Compound, Symmetry, Case, observed, Theory, Remark, Result
SrInSn4, Immm, -, -, rVV10, doubtful: it includes the strain energy of another functional's geometry, E_f -0.24 eV atom⁻¹
Ag3Te (100) surface, I4/mmm, slab thickness = 4.3 Å, -, EV93, -, computed smallest direct gap 0.271 eV
Zr3GeO8, I-42m, "rhodium on the zirconium site (8-fold site), site fraction 1/6", -, DFT-HSE06, doubtful: it includes the strain energy of another functional's geometry, substitution energy 11.54 eV
WO3, P-421m, "rhenium on the tungsten site, site fraction 1/8", undoped WO3 (monoclinic): band gap = 2.6 eV (approximate value), HISS, -, computed widest band gap in the vicinity of the Fermi level 2.277 eV; computed gap between the highest occupied and lowest unoccupied levels 0.000 eV
RhCo3N, Pm-3m, "oxygen on the nitrogen site, site fraction 1/8", -, DFT-r2SCAN, -, "unit-cell edge length a 3.765 Å; doped-site bond distance d_avg, averaged over the 6 nearest neighbours 1.929 Å; lattice volume change on a per-atom basis 0.213 %"
Pb3Sn2STe4 (11-20) surface, R3m, slab thickness = 8.9 Å, -, PET-OMat-S (machine-learned potential), -, γ_surf 0.17 J/m^2
Sr2AuIn3, Cm, "thallium on the indium site (site 3 of 3), site fraction 1/12", -, optB88-vdW, doubtful: it includes the strain energy of another functional's geometry, substitution energy 0.31 eV
MgCdSi2P4, I-4, "mercury on the cadmium site, site fraction 1/4", -, SevenNet-l3i5 (machine-learned potential), -, substitution energy 0.60 eV
ordered Mg0.5Zn0.5Ag (110) surface, Fm-3m, slab thickness = 4.5 Å, -, BLYP, doubtful, density of states N(E) averaged over approximately EF ± 0.2 eV 0.495 states/eV per atom
vysotskite (PdS), -, "aluminum on the palladium site (site 3 of 3), site fraction 1/16", -, DFT-PBEsol, -, substitution energy -0.93 eV
TiAl3-type TaPd3, -, "yttrium on the palladium site (site 2 of 2), site fraction 1/27", -, vdW-DF3-opt1, doubtful: it includes the strain energy of another functional's geometry, substitution energy 1.72 eV
MgNb2Ir2 (100) surface, P4/mbm, slab thickness = 11.5 Å, -, DFT-PBEsol, -, density of states N(E) averaged over approximately EF ± 0.2 eV 0.980 states/eV per atom